Relaxed structures from a DFT study of Co(iPr-amd)2 adsorbed on Si-terminated CoSi2(111) precovered with 6.1 Co per nm²

They can include metastable forms and reference structures, such as a clean host or a free molecule. Learned potentials proposed many of the starting structures, and made any amorphous part.

A slab (C16Co58H34N4Si96), relaxed in rev-vdW-DF2 with the first 72 atoms held:
208
Lattice="13.1029 0 0 -6.5515 11.3475 0 0 0 30" pbc="T T F"
Si 4.368 0 6
Si 10.919 0 6
Si 1.092 1.891 6
Si 7.643 1.891 6
Si -2.184 3.783 6
Si 4.368 3.783 6
Si 1.092 5.674 6
Si 7.643 5.674 6
Si -2.184 7.565 6
Si 4.368 7.565 6
Si -5.46 9.456 6
Si 1.092 9.456 6
Co 2.184 0 6.772
Co 8.735 0 6.772
Co -1.092 1.891 6.772
Co 5.46 1.891 6.772
Co 2.184 3.783 6.772
Co 8.735 3.783 6.772
Co -1.092 5.674 6.772
Co 5.459 5.674 6.772
Co -4.368 7.565 6.772
Co 2.184 7.565 6.772
Co -1.092 9.456 6.772
Co 5.459 9.456 6.772
Si 0 0 7.544
Si 6.551 0 7.544
Si 3.276 1.891 7.544
Si 9.827 1.891 7.544
Si 0 3.783 7.544
Si 6.551 3.783 7.544
Si -3.276 5.674 7.544
Si 3.276 5.674 7.544
Si 0 7.565 7.544
Si 6.551 7.565 7.544
Si -3.276 9.456 7.544
Si 3.276 9.456 7.544
Si 2.184 0 9.088
Si 8.735 0 9.088
Si -1.092 1.891 9.088
Si 5.46 1.891 9.088
Si 2.184 3.783 9.088
Si 8.735 3.783 9.088
Si -1.092 5.674 9.088
Si 5.459 5.674 9.088
Si -4.368 7.565 9.088
Si 2.184 7.565 9.088
Si -1.092 9.456 9.088
Si 5.459 9.456 9.088
Co 0 0 9.861
Co 6.551 0 9.861
Co 3.276 1.891 9.861
Co 9.827 1.891 9.861
Co 0 3.783 9.861
Co 6.551 3.783 9.861
Co -3.276 5.674 9.861
Co 3.276 5.674 9.861
Co 0 7.565 9.861
Co 6.551 7.565 9.861
Co -3.276 9.456 9.861
Co 3.276 9.456 9.861
Si 4.368 0 10.633
Si 10.919 0 10.633
Si 1.092 1.891 10.633
Si 7.643 1.891 10.633
Si -2.184 3.783 10.633
Si 4.368 3.783 10.633
Si 1.092 5.674 10.633
Si 7.643 5.674 10.633
Si -2.184 7.565 10.633
Si 4.368 7.565 10.633
Si -5.46 9.456 10.633
Si 1.092 9.456 10.633
Si 3.268 1.865 12.18
Si 9.819 1.885 12.181
Si -0.017 3.76 12.178
Si 6.543 3.767 12.169
Si 3.276 5.66 12.179
Si 9.832 5.658 12.181
Si -0.002 7.552 12.171
Si 6.535 7.557 12.174
Si 3.272 9.44 12.183
Si -3.277 9.451 12.177
Si -0.024 11.335 12.184
Si 6.538 11.334 12.166
Co 1.077 1.866 12.947
Co 7.625 1.889 12.943
Co 4.372 3.76 12.946
Co 1.08 5.659 12.931
Co 7.632 5.662 12.929
Co -2.169 7.563 12.946
Co 1.077 9.441 12.941
Co 7.635 9.458 12.934
Co 4.368 11.342 12.948
Co 10.917 3.768 12.977
Co 4.365 7.55 12.969
Co -2.197 11.334 12.983
Si 2.178 3.767 13.722
Si 8.74 3.771 13.742
Si 2.184 7.559 13.736
Si 8.736 7.561 13.711
Si 5.446 9.445 13.749
Si 2.169 11.341 13.713
Si 5.455 1.858 13.782
Si 11.996 1.887 13.774
Si -1.102 5.652 13.759
Si 5.448 5.671 13.755
Si -1.093 9.471 13.785
Si -4.357 11.34 13.775
Si 1.093 1.889 15.178
Si 7.632 1.866 15.207
Si 4.335 3.756 15.171
Si 1.089 5.628 15.16
Si 7.643 5.687 15.152
Si -2.198 7.561 15.171
Si 7.649 9.427 15.158
Si 1.065 9.457 15.214
Si 4.338 11.336 15.201
Si 10.91 3.758 15.293
Si 4.36 7.543 15.276
Si -2.184 11.336 15.311
Co 2.168 3.756 16.032
Co 8.728 7.558 16.014
Co 2.155 11.333 16.005
Co 11.981 1.827 16.136
Co 5.473 1.855 16.13
Co 8.702 3.768 16.057
Co -1.109 5.637 16.1
Co 5.439 5.672 16.098
Co 2.142 7.554 16.052
Co -1.053 9.472 16.147
Co 5.444 9.466 16.084
Co -4.374 11.332 16.12
Si 3.278 9.422 16.662
Si 9.83 1.893 16.785
Si 9.828 5.622 16.833
Si 3.271 5.698 16.841
Si -3.259 9.462 16.833
Si 3.293 1.84 16.88
Si -0.061 3.749 16.864
Si 6.492 7.563 16.854
Si 0.029 11.335 16.995
Si 6.566 3.752 17.07
Si 0.02 7.606 17.093
Si 6.457 11.331 17.224
Co 1.086 1.877 17.399
Co 4.344 3.776 17.378
Co 1.077 5.641 17.378
Co 7.639 5.696 17.367
Co -2.203 7.534 17.374
Co 7.634 9.438 17.371
Co 7.733 1.868 17.583
Co 4.198 11.299 17.592
Co 1.255 9.469 17.664
H 10.132 3.734 18.698
H -1.969 10.359 19.007
H 4.431 8.377 19.05
H 3.029 7.294 19.154
C 2.571 9.411 19.241
Co 7.782 0.098 19.345
N 3.143 10.767 19.265
N 7.887 2.066 19.55
H 0.98 6.724 19.509
C 3.456 8.227 19.539
H 10.73 2.334 19.602
N 1.233 9.544 19.605
C 10.156 3.264 19.689
H 5.843 10.532 19.687
H 4.06 1.432 19.766
H 6.259 4.24 19.838
H -0.606 8.667 19.884
H -3.498 10.672 19.855
N 6.056 0.908 20.037
C 6.554 2.112 20.007
C -2.404 10.664 19.97
H 8.243 4.046 20.083
C 8.753 3.076 20.245
H 4.778 3.313 20.154
C 4.633 0.701 20.37
C 5.851 3.382 20.389
H 10.71 3.943 20.358
C 0.361 8.637 20.411
H 10.566 0.827 20.49
C 0.785 7.17 20.503
C 3.895 11.087 20.541
H 3.633 8.115 20.622
C 5.311 10.498 20.649
H -2.148 9.907 20.724
H -0.049 6.605 20.949
H 5.313 9.459 21.007
H 1.671 7.027 21.137
H 5.887 11.1 21.37
H 5.948 3.591 21.467
C 8.814 2.821 21.76
C 0.152 9.185 21.826
H -0.033 10.266 21.806
C 3.128 10.77 21.826
H 2.123 11.215 21.824
C 4.339 0.95 21.855
H 3.268 0.779 22.043
H 9.54 2.035 22.001
H 3.026 9.686 21.977
H 4.577 1.972 22.175
H 7.842 2.521 22.178
H 9.135 3.741 22.272
H -0.716 8.686 22.284
H 4.908 0.251 22.485
H 1.025 8.992 22.465
H 3.686 11.168 22.688

A slab (C16Co58H34N4Si96, net moment 1.1 μB), relaxed in rev-vdW-DF2 with the first 72 atoms held:
208
Lattice="13.1029 0 0 -6.5515 11.3475 0 0 0 30" pbc="T T F"
Si 4.368 0 6
Si 10.919 0 6
Si 1.092 1.891 6
Si 7.643 1.891 6
Si -2.184 3.783 6
Si 4.368 3.783 6
Si 1.092 5.674 6
Si 7.643 5.674 6
Si -2.184 7.565 6
Si 4.368 7.565 6
Si -5.46 9.456 6
Si 1.092 9.456 6
Co 2.184 0 6.772
Co 8.735 0 6.772
Co -1.092 1.891 6.772
Co 5.46 1.891 6.772
Co 2.184 3.783 6.772
Co 8.735 3.783 6.772
Co -1.092 5.674 6.772
Co 5.459 5.674 6.772
Co -4.368 7.565 6.772
Co 2.184 7.565 6.772
Co -1.092 9.456 6.772
Co 5.459 9.456 6.772
Si 0 0 7.544
Si 6.551 0 7.544
Si 3.276 1.891 7.544
Si 9.827 1.891 7.544
Si 0 3.783 7.544
Si 6.551 3.783 7.544
Si -3.276 5.674 7.544
Si 3.276 5.674 7.544
Si 0 7.565 7.544
Si 6.551 7.565 7.544
Si -3.276 9.456 7.544
Si 3.276 9.456 7.544
Si 2.184 0 9.088
Si 8.735 0 9.088
Si -1.092 1.891 9.088
Si 5.46 1.891 9.088
Si 2.184 3.783 9.088
Si 8.735 3.783 9.088
Si -1.092 5.674 9.088
Si 5.459 5.674 9.088
Si -4.368 7.565 9.088
Si 2.184 7.565 9.088
Si -1.092 9.456 9.088
Si 5.459 9.456 9.088
Co 0 0 9.861
Co 6.551 0 9.861
Co 3.276 1.891 9.861
Co 9.827 1.891 9.861
Co 0 3.783 9.861
Co 6.551 3.783 9.861
Co -3.276 5.674 9.861
Co 3.276 5.674 9.861
Co 0 7.565 9.861
Co 6.551 7.565 9.861
Co -3.276 9.456 9.861
Co 3.276 9.456 9.861
Si 4.368 0 10.633
Si 10.919 0 10.633
Si 1.092 1.891 10.633
Si 7.643 1.891 10.633
Si -2.184 3.783 10.633
Si 4.368 3.783 10.633
Si 1.092 5.674 10.633
Si 7.643 5.674 10.633
Si -2.184 7.565 10.633
Si 4.368 7.565 10.633
Si -5.46 9.456 10.633
Si 1.092 9.456 10.633
Si 3.271 1.87 12.179
Si 9.825 1.884 12.176
Si -0.023 3.769 12.181
Si 6.541 3.772 12.169
Si 3.266 5.668 12.182
Si 9.823 5.65 12.18
Si -0.013 7.546 12.166
Si 6.535 7.555 12.182
Si 3.275 9.431 12.179
Si -3.278 9.453 12.179
Si -0.016 11.329 12.179
Si 6.547 11.337 12.165
Co 1.076 1.874 12.944
Co 7.632 1.886 12.933
Co 4.364 3.772 12.94
Co 1.072 5.671 12.949
Co 7.634 5.66 12.94
Co -2.183 7.555 12.94
Co 1.079 9.426 12.936
Co 7.633 9.461 12.941
Co 4.377 11.337 12.936
Co 10.907 3.767 12.983
Co 4.362 7.552 12.982
Co -2.187 11.338 12.979
Si 2.182 3.776 13.723
Si 8.724 7.556 13.719
Si 2.183 11.331 13.703
Si 2.196 -0.001 13.765
Si 5.445 1.883 13.758
Si 11.997 1.896 13.772
Si 8.734 3.779 13.763
Si -1.113 5.651 13.771
Si 5.455 5.667 13.754
Si 2.193 7.552 13.768
Si 5.448 9.438 13.762
Si -1.103 9.459 13.762
Si 7.654 1.848 15.155
Si 1.097 1.898 15.173
Si 4.337 3.769 15.197
Si 1.074 5.638 15.182
Si 7.653 5.671 15.199
Si -2.22 7.548 15.17
Si 1.095 9.45 15.166
Si 7.647 9.44 15.166
Si 4.343 11.333 15.167
Si 4.36 -0.001 15.292
Si 10.896 3.768 15.301
Si 4.369 7.54 15.296
Co 2.196 3.772 16.031
Co 8.709 7.54 16.022
Co 2.18 11.321 15.996
Co 5.455 1.918 16.099
Co 11.992 1.876 16.12
Co 8.688 3.771 16.108
Co 5.492 5.606 16.086
Co -1.116 5.65 16.116
Co 2.174 7.548 16.114
Co -1.098 9.438 16.105
Co 5.447 9.443 16.106
Co -4.366 11.339 16.112
Si 3.303 1.884 16.822
Si 9.788 5.642 16.807
Si 3.299 5.684 16.779
Si 6.503 7.542 16.811
Si 3.291 9.398 16.84
Si -0.061 11.328 16.795
Si 9.837 1.93 16.87
Si -0.044 3.767 16.861
Si -3.259 9.485 16.854
Si -0.008 7.558 17.225
Si 6.53 11.324 17.197
Si 6.553 3.753 17.275
Co 7.653 1.815 17.372
Co 1.095 1.897 17.39
Co 1.1 5.634 17.406
Co -2.228 7.555 17.389
Co 7.656 9.41 17.377
Co 1.11 9.484 17.396
Co 4.301 11.338 17.397
Co 4.331 3.821 17.599
Co 7.603 5.715 17.592
H 5.312 8.468 19.199
H 6.761 1.175 19.341
H 2.102 2.165 19.302
H -3.294 7.472 19.289
H 1.576 4.492 19.373
Co 6.009 4.733 19.39
N 4.188 3.929 19.525
H -2.684 5.181 19.535
N 7.78 5.651 19.508
H 10.272 3.427 19.751
H 2.998 7.643 19.841
H 7.311 7.628 19.822
H 4.609 1.96 19.9
C 3.551 5.12 19.937
H 1.688 6.211 19.899
C 8.433 4.503 20.002
C 9.923 4.403 20.128
C 2.058 5.189 20.084
N 4.396 6.093 20.102
H 9 2.028 20.238
N 7.567 3.56 20.235
C 4.892 8.536 20.211
C 2.524 2.142 20.33
C 7.963 6.895 20.317
C -3.72 7.473 20.315
H 4.39 9.514 20.284
C 7.086 1.121 20.4
C 3.95 2.712 20.356
H 7.59 0.152 20.533
C 3.882 7.428 20.475
H 2.551 1.086 20.639
H -3.761 8.523 20.643
C 8.04 2.256 20.739
H 5.709 8.521 20.945
H 6.188 1.135 21.032
H 1.836 2.675 21
H -3.037 6.932 20.983
H 1.726 4.899 21.095
H 10.256 4.492 21.176
C 4.377 2.968 21.805
H 5.4 3.367 21.848
H 6.47 6.273 21.783
C 7.493 6.673 21.758
C 3.461 7.447 21.95
H 2.668 6.72 22.171
H 3.089 8.448 22.218
C 8.283 2.33 22.252
H 3.704 3.697 22.286
H 8.155 5.964 22.281
H 7.515 7.623 22.315
H 4.332 2.037 22.39
H 9.023 3.099 22.512
H 8.654 1.361 22.618
H 4.325 7.22 22.593
H 7.347 2.562 22.78

A slab (C16Co58H34N4Si96), relaxed in rev-vdW-DF2 with the first 72 atoms held:
208
Lattice="13.1029 0 0 -6.5515 11.3475 0 0 0 30" pbc="T T F"
Si 4.368 0 6
Si 10.919 0 6
Si 1.092 1.891 6
Si 7.643 1.891 6
Si -2.184 3.783 6
Si 4.368 3.783 6
Si 1.092 5.674 6
Si 7.643 5.674 6
Si -2.184 7.565 6
Si 4.368 7.565 6
Si -5.46 9.456 6
Si 1.092 9.456 6
Co 2.184 0 6.772
Co 8.735 0 6.772
Co -1.092 1.891 6.772
Co 5.46 1.891 6.772
Co 2.184 3.783 6.772
Co 8.735 3.783 6.772
Co -1.092 5.674 6.772
Co 5.459 5.674 6.772
Co -4.368 7.565 6.772
Co 2.184 7.565 6.772
Co -1.092 9.456 6.772
Co 5.459 9.456 6.772
Si 0 0 7.544
Si 6.551 0 7.544
Si 3.276 1.891 7.544
Si 9.827 1.891 7.544
Si 0 3.783 7.544
Si 6.551 3.783 7.544
Si -3.276 5.674 7.544
Si 3.276 5.674 7.544
Si 0 7.565 7.544
Si 6.551 7.565 7.544
Si -3.276 9.456 7.544
Si 3.276 9.456 7.544
Si 2.184 0 9.088
Si 8.735 0 9.088
Si -1.092 1.891 9.088
Si 5.46 1.891 9.088
Si 2.184 3.783 9.088
Si 8.735 3.783 9.088
Si -1.092 5.674 9.088
Si 5.459 5.674 9.088
Si -4.368 7.565 9.088
Si 2.184 7.565 9.088
Si -1.092 9.456 9.088
Si 5.459 9.456 9.088
Co 0 0 9.861
Co 6.551 0 9.861
Co 3.276 1.891 9.861
Co 9.827 1.891 9.861
Co 0 3.783 9.861
Co 6.551 3.783 9.861
Co -3.276 5.674 9.861
Co 3.276 5.674 9.861
Co 0 7.565 9.861
Co 6.551 7.565 9.861
Co -3.276 9.456 9.861
Co 3.276 9.456 9.861
Si 4.368 0 10.633
Si 10.919 0 10.633
Si 1.092 1.891 10.633
Si 7.643 1.891 10.633
Si -2.184 3.783 10.633
Si 4.368 3.783 10.633
Si 1.092 5.674 10.633
Si 7.643 5.674 10.633
Si -2.184 7.565 10.633
Si 4.368 7.565 10.633
Si -5.46 9.456 10.633
Si 1.092 9.456 10.633
Si 3.27 1.866 12.179
Si 9.831 1.887 12.181
Si -0.012 3.77 12.182
Si 6.547 3.757 12.168
Si 9.812 5.645 12.18
Si 3.271 5.669 12.177
Si -0.006 7.548 12.172
Si 6.529 7.55 12.178
Si -3.288 9.444 12.177
Si 3.274 9.441 12.183
Si -0.016 11.324 12.184
Si 6.545 11.339 12.171
Co 7.644 1.879 12.937
Co 4.375 3.768 12.927
Co 7.616 5.645 12.943
Co 1.086 5.67 12.945
Co -2.19 7.543 12.926
Co 1.086 9.432 12.947
Co 7.626 9.454 12.941
Co 1.086 1.873 12.953
Co 10.916 3.776 12.976
Co 4.358 7.559 12.972
Co -2.2 11.327 12.966
Co 4.376 11.342 12.951
Si 5.452 1.862 13.743
Si 2.183 3.788 13.722
Si 8.717 7.548 13.71
Si -1.097 9.448 13.746
Si 2.182 11.317 13.732
Si -1.096 1.901 13.775
Si 8.746 3.774 13.761
Si -1.084 5.658 13.765
Si 5.429 5.686 13.773
Si 2.185 7.551 13.772
Si 5.44 9.435 13.773
Si -4.366 11.337 13.768
Si 4.359 3.766 15.148
Si -2.236 7.546 15.148
Si 7.664 1.827 15.16
Si 1.115 1.941 15.19
Si 1.117 5.652 15.217
Si 7.587 5.667 15.175
Si 1.104 9.408 15.218
Si 7.63 9.415 15.172
Si 4.346 11.343 15.189
Si -2.175 3.776 15.292
Si 4.327 7.569 15.297
Si -2.203 11.313 15.276
Co 2.204 3.812 16.024
Co 8.704 7.535 16.01
Co 2.181 11.27 16.038
Co -1.088 1.891 16.115
Co 5.448 1.85 16.069
Co 8.741 3.762 16.095
Co -1.071 5.684 16.096
Co 5.368 5.682 16.13
Co 2.135 7.524 16.129
Co -1.093 9.412 16.062
Co 5.444 9.457 16.111
Co -4.39 11.328 16.115
Si -0.024 11.323 16.736
Si 0.007 3.802 16.787
Si 9.844 5.613 16.835
Si 6.483 7.544 16.833
Si -3.274 9.462 16.813
Si 3.299 1.802 16.871
Si 9.846 1.915 16.875
Si 6.533 3.765 17.035
Si 3.304 9.338 17.026
Si 6.549 11.341 17.222
Co 4.297 3.744 17.335
Si -0.005 7.539 17.265
Co 1.117 1.907 17.413
Co 7.65 1.856 17.366
Co 7.664 5.679 17.388
Si 3.376 5.868 17.423
Co -2.231 7.542 17.364
Co 7.645 9.403 17.402
Co 4.325 11.337 17.418
Co 1.131 5.655 17.614
Co 1.023 9.459 17.615
Co 2.546 7.888 18.553
H -1.365 10.359 18.728
H 5.559 5.811 18.889
H -1.365 4.422 19.043
H 3.563 11.227 19.193
N 3.587 6.099 19.337
H 0.514 2.729 19.466
H 4.524 3.629 19.5
N 1.373 5.328 19.509
N 0.462 9.811 19.454
C -0.92 10.275 19.732
H 6.231 1.016 19.827
C 4.972 5.749 19.822
H -1.277 6.026 19.791
H -1.788 8.296 19.81
C -1.095 4.956 19.965
H 4.557 9.034 19.991
H 4.507 0.725 20.121
C 2.499 5.704 20.102
N 2.522 8.993 20.098
C 5.03 4.283 20.25
C 3.94 11.047 20.234
H 11.535 0.034 20.313
C 5.518 0.339 20.328
H 6.078 3.95 20.308
C 0.345 4.696 20.385
H 5.797 7.687 20.366
C -1.77 9.213 20.431
C 1.364 9.636 20.408
C 0.634 3.192 20.47
H -2.809 9.567 20.524
C 3.804 9.563 20.59
H 1.658 2.985 20.814
H -1.766 4.61 20.767
H 6.765 6.287 20.825
C 5.733 6.67 20.773
H 9.87 0.351 20.87
H -0.079 2.696 21.146
H 4.55 4.09 21.221
H 5.685 0.392 21.412
H 0.444 5.122 21.395
H -1.406 8.932 21.431
C 2.615 5.771 21.605
H 5.353 6.717 21.801
C 1.144 10.098 21.834
H 3.599 6.127 21.906
H 1.871 6.486 21.992
H 1.496 11.13 21.987
H 2.436 4.8 22.087
C 4.159 9.345 22.072
H 0.085 10.074 22.099
H 5.25 9.422 22.194
H 3.847 8.352 22.422
H 1.679 9.443 22.529
H 3.704 10.102 22.725

A slab (C16Co58H34N4Si96, net moment 1.1 μB), relaxed in rev-vdW-DF2 with the first 72 atoms held:
208
Lattice="13.1029 0 0 -6.5515 11.3475 0 0 0 30" pbc="T T F"
Si 4.368 0 6
Si 10.919 0 6
Si 1.092 1.891 6
Si 7.643 1.891 6
Si -2.184 3.783 6
Si 4.368 3.783 6
Si 1.092 5.674 6
Si 7.643 5.674 6
Si -2.184 7.565 6
Si 4.368 7.565 6
Si -5.46 9.456 6
Si 1.092 9.456 6
Co 2.184 0 6.772
Co 8.735 0 6.772
Co -1.092 1.891 6.772
Co 5.46 1.891 6.772
Co 2.184 3.783 6.772
Co 8.735 3.783 6.772
Co -1.092 5.674 6.772
Co 5.459 5.674 6.772
Co -4.368 7.565 6.772
Co 2.184 7.565 6.772
Co -1.092 9.456 6.772
Co 5.459 9.456 6.772
Si 0 0 7.544
Si 6.551 0 7.544
Si 3.276 1.891 7.544
Si 9.827 1.891 7.544
Si 0 3.783 7.544
Si 6.551 3.783 7.544
Si -3.276 5.674 7.544
Si 3.276 5.674 7.544
Si 0 7.565 7.544
Si 6.551 7.565 7.544
Si -3.276 9.456 7.544
Si 3.276 9.456 7.544
Si 2.184 0 9.088
Si 8.735 0 9.088
Si -1.092 1.891 9.088
Si 5.46 1.891 9.088
Si 2.184 3.783 9.088
Si 8.735 3.783 9.088
Si -1.092 5.674 9.088
Si 5.459 5.674 9.088
Si -4.368 7.565 9.088
Si 2.184 7.565 9.088
Si -1.092 9.456 9.088
Si 5.459 9.456 9.088
Co 0 0 9.861
Co 6.551 0 9.861
Co 3.276 1.891 9.861
Co 9.827 1.891 9.861
Co 0 3.783 9.861
Co 6.551 3.783 9.861
Co -3.276 5.674 9.861
Co 3.276 5.674 9.861
Co 0 7.565 9.861
Co 6.551 7.565 9.861
Co -3.276 9.456 9.861
Co 3.276 9.456 9.861
Si 4.368 0 10.633
Si 10.919 0 10.633
Si 1.092 1.891 10.633
Si 7.643 1.891 10.633
Si -2.184 3.783 10.633
Si 4.368 3.783 10.633
Si 1.092 5.674 10.633
Si 7.643 5.674 10.633
Si -2.184 7.565 10.633
Si 4.368 7.565 10.633
Si -5.46 9.456 10.633
Si 1.092 9.456 10.633
Si 3.272 1.865 12.182
Si 9.818 1.894 12.18
Si -0.021 3.768 12.178
Si 6.532 3.77 12.17
Si 3.266 5.662 12.182
Si 9.828 5.658 12.177
Si 6.536 7.546 12.178
Si -0.001 7.551 12.167
Si 3.272 9.438 12.179
Si -3.265 9.45 12.181
Si -0.011 11.341 12.176
Si 6.543 11.331 12.169
Co 1.076 1.868 12.935
Co 7.625 1.899 12.95
Co 1.075 5.667 12.944
Co 7.638 5.651 12.935
Co 1.08 9.446 12.938
Co 7.639 9.445 12.93
Co 4.366 11.342 12.937
Co 4.359 3.764 12.951
Co 10.908 3.781 12.979
Co -2.167 7.552 12.95
Co 4.361 7.555 12.968
Co -2.174 11.34 12.979
Si 8.728 0.001 13.724
Si 2.169 3.766 13.721
Si 5.447 5.666 13.741
Si 2.184 7.555 13.744
Si 8.739 7.555 13.717
Si 5.453 9.441 13.743
Si -4.354 11.341 13.743
Si 5.444 1.881 13.783
Si 12 1.904 13.76
Si 8.747 3.778 13.774
Si -1.093 5.649 13.784
Si -1.099 9.464 13.774
Si 1.078 1.875 15.18
Si 7.643 1.866 15.18
Si 4.338 3.746 15.221
Si 1.082 5.637 15.195
Si 7.654 5.682 15.162
Si -2.194 7.545 15.179
Si 7.658 9.427 15.16
Si 1.098 9.474 15.168
Si 4.341 11.343 15.164
Si 4.372 0.001 15.299
Si 10.917 3.78 15.3
Si 4.368 7.552 15.271
Co 2.151 3.737 16.022
Co 8.74 7.546 16.021
Co 2.174 11.346 16.033
Co 12.001 1.896 16.096
Co 8.742 3.776 16.118
Co 5.452 5.604 16.065
Co 2.153 7.537 16.071
Co 5.448 9.419 16.075
Co -1.091 9.461 16.12
Co -4.37 11.332 16.064
Co 5.425 1.936 16.153
Co -1.043 5.64 16.152
Si 3.276 5.682 16.637
Si -3.247 5.64 16.848
Si 6.504 7.528 16.834
Si 3.291 9.393 16.842
Si 6.513 0.015 16.871
Si 3.28 1.853 16.858
Si 9.852 1.919 16.887
Si -3.261 9.491 16.856
Si -0.031 3.758 16.953
Si 6.549 11.326 16.957
Si 0.026 7.511 17.174
Si 6.406 3.789 17.265
Co 7.646 1.916 17.389
Co 7.646 5.653 17.374
Co -2.193 7.572 17.389
Co 7.645 9.4 17.388
Co 1.1 9.467 17.389
Co 4.342 11.319 17.379
Co 1.11 1.877 17.505
Co 1.204 5.592 17.571
Co 4.129 3.894 17.699
Co 1.671 3.605 19.115
H 4.431 7.106 19.058
H -5.297 10.346 19.146
N 2.194 5.445 19.212
H 5.141 1.515 19.314
C 3.637 5.123 19.274
H 1.985 8.159 19.317
N 1.069 1.746 19.43
H 11.992 0.177 19.511
H -1.538 5.605 19.452
H 5.641 5.897 19.508
N 3.754 3.784 19.632
H 2.893 0.854 19.73
C 4.601 6.21 19.674
C -0.19 2.057 20.003
H 5.805 3.88 20.041
H 0.522 6.203 20.088
C 1.909 0.791 20.215
H 10.873 1.387 20.205
N -0.321 3.327 20.216
H 10.678 3.332 20.212
C -5.065 10.666 20.189
C 11.894 0.987 20.26
C 1.592 6.256 20.328
C 1.962 7.745 20.34
C 5.215 1.862 20.353
C 4.926 3.355 20.462
C -1.778 5.34 20.492
H -4.229 10.046 20.544
H 6.246 1.671 20.69
C -1.6 3.847 20.743
H -2.829 5.615 20.671
H 4.481 6.499 20.73
H 2.93 7.947 20.817
H -5.944 10.452 20.811
H 1.19 8.29 20.905
H 4.546 1.267 20.988
H -1.156 5.939 21.173
H 12.026 0.535 21.257
C 2.011 1.257 21.671
H 2.29 2.318 21.717
H 1.498 4.587 21.733
C 1.788 5.647 21.718
C 4.807 3.769 21.933
H 4.79 4.857 22.061
H 2.827 5.738 22.063
H 2.763 0.667 22.215
H 1.051 1.132 22.195
C -1.71 3.552 22.244
H 3.908 3.348 22.403
H 1.155 6.191 22.437
H 11.421 2.475 22.462
H 5.683 3.384 22.477
H 10.449 3.956 22.639
H -0.878 4.033 22.782

A slab (Co57Si96), relaxed in rev-vdW-DF2 with the first 72 atoms held:
153
Lattice="13.1029 0 0 -6.5515 11.3475 0 0 0 30" pbc="T T F"
Si 4.368 0 6
Si 10.919 0 6
Si 1.092 1.891 6
Si 7.643 1.891 6
Si -2.184 3.783 6
Si 4.368 3.783 6
Si 1.092 5.674 6
Si 7.643 5.674 6
Si -2.184 7.565 6
Si 4.368 7.565 6
Si -5.46 9.456 6
Si 1.092 9.456 6
Co 2.184 0 6.772
Co 8.735 0 6.772
Co -1.092 1.891 6.772
Co 5.46 1.891 6.772
Co 2.184 3.783 6.772
Co 8.735 3.783 6.772
Co -1.092 5.674 6.772
Co 5.459 5.674 6.772
Co -4.368 7.565 6.772
Co 2.184 7.565 6.772
Co -1.092 9.456 6.772
Co 5.459 9.456 6.772
Si 0 0 7.544
Si 6.551 0 7.544
Si 3.276 1.891 7.544
Si 9.827 1.891 7.544
Si 0 3.783 7.544
Si 6.551 3.783 7.544
Si -3.276 5.674 7.544
Si 3.276 5.674 7.544
Si 0 7.565 7.544
Si 6.551 7.565 7.544
Si -3.276 9.456 7.544
Si 3.276 9.456 7.544
Si 2.184 0 9.088
Si 8.735 0 9.088
Si -1.092 1.891 9.088
Si 5.46 1.891 9.088
Si 2.184 3.783 9.088
Si 8.735 3.783 9.088
Si -1.092 5.674 9.088
Si 5.459 5.674 9.088
Si -4.368 7.565 9.088
Si 2.184 7.565 9.088
Si -1.092 9.456 9.088
Si 5.459 9.456 9.088
Co 0 0 9.861
Co 6.551 0 9.861
Co 3.276 1.891 9.861
Co 9.827 1.891 9.861
Co 0 3.783 9.861
Co 6.551 3.783 9.861
Co -3.276 5.674 9.861
Co 3.276 5.674 9.861
Co 0 7.565 9.861
Co 6.551 7.565 9.861
Co -3.276 9.456 9.861
Co 3.276 9.456 9.861
Si 4.368 0 10.633
Si 10.919 0 10.633
Si 1.092 1.891 10.633
Si 7.643 1.891 10.633
Si -2.184 3.783 10.633
Si 4.368 3.783 10.633
Si 1.092 5.674 10.633
Si 7.643 5.674 10.633
Si -2.184 7.565 10.633
Si 4.368 7.565 10.633
Si -5.46 9.456 10.633
Si 1.092 9.456 10.633
Si 3.271 1.869 12.18
Si 9.824 1.885 12.179
Si -0.017 3.768 12.18
Si 6.543 3.768 12.167
Si 3.272 5.668 12.178
Si 9.823 5.652 12.18
Si -0.009 7.55 12.167
Si 6.534 7.55 12.18
Si 3.271 9.434 12.18
Si -3.28 9.45 12.179
Si -0.018 11.333 12.18
Si 6.543 11.333 12.168
Co 1.078 1.869 12.94
Co 7.631 1.89 12.939
Co 4.372 3.772 12.939
Co 1.08 5.673 12.939
Co 7.63 5.651 12.94
Co -2.179 7.554 12.939
Co 1.078 9.433 12.94
Co 7.631 9.455 12.94
Co 4.372 11.336 12.94
Co 10.912 3.771 12.977
Co 4.361 7.554 12.977
Co -2.191 11.336 12.977
Si 2.179 3.774 13.715
Si 8.73 7.556 13.715
Si 2.178 11.339 13.716
Si 5.448 1.872 13.765
Si 11.999 1.895 13.768
Si 8.743 3.774 13.768
Si -1.104 5.655 13.765
Si 5.448 5.677 13.767
Si 2.192 7.557 13.767
Si 5.448 9.437 13.766
Si -1.104 9.46 13.767
Si -4.359 11.339 13.768
Si 1.096 1.9 15.173
Si 7.646 1.855 15.172
Si 4.334 3.768 15.171
Si 1.095 5.638 15.171
Si 7.647 5.682 15.173
Si -2.218 7.55 15.172
Si 7.647 9.42 15.172
Si 1.096 9.464 15.173
Si 4.334 11.333 15.172
Si 10.91 3.769 15.294
Si 4.359 7.551 15.294
Si -2.192 11.334 15.293
Co 2.175 3.768 16.017
Co 8.726 7.549 16.017
Co 2.175 11.332 16.017
Co 5.454 1.881 16.109
Co 12.004 1.87 16.112
Co 8.72 3.766 16.112
Co -1.099 5.664 16.108
Co 5.452 5.654 16.112
Co 2.169 7.549 16.112
Co -1.099 9.435 16.112
Co 5.453 9.446 16.109
Co -4.383 11.332 16.113
Si 3.291 1.836 16.849
Si -0.057 3.768 16.848
Si 9.842 5.617 16.849
Si 6.495 7.55 16.849
Si 3.29 9.4 16.85
Si -0.057 11.333 16.848
Si 9.843 1.92 16.854
Si 3.291 5.702 16.854
Si -3.259 9.486 16.854
Si 6.542 3.768 17.191
Si -0.011 7.551 17.189
Si 6.542 11.333 17.189
Co 7.656 1.843 17.4
Co 1.103 1.913 17.401
Co 4.319 3.769 17.399
Co 1.102 5.626 17.398
Co 7.655 5.694 17.402
Co -2.235 7.552 17.4
Co 7.657 9.408 17.4
Co 1.103 9.477 17.401
Co 4.318 11.335 17.4
